First-principles data

1. Sn6I5Cl7 (Pmn21), carriers: electrons: HSE06 with spin-orbit coupling where it matters, over all directions mean electron effective mass 0.59 m_e
2. CdZnInOF5 (Cmm2): r²SCAN+rVV10, without spin-orbit coupling, over all directions mean electron effective mass 0.39 m_e
3. SnP2Se3S3 (R3): r²SCAN+rVV10, without spin-orbit coupling, over all directions mean electron effective mass 0.35 m_e
4. Be2ZnHgTe4 (Pc): HSE06 with spin-orbit coupling where it matters, over all directions mean electron effective mass 0.43 m_e
5. GaAlO3 (Pna21): r²SCAN, without spin-orbit coupling, over all directions mean electron effective mass 0.36 m_e
6. GeMoN4 (R3m): r²SCAN, without spin-orbit coupling, over all directions mean electron effective mass 0.90 m_e
7. NH4LiZnBr4 (Pna21): r²SCAN, without spin-orbit coupling, over all directions mean electron effective mass 0.43 m_e
8. AlMnSi (P4/mmm): r²SCAN+rVV10, without spin-orbit coupling, over all directions mean electron effective mass 1.31 m_e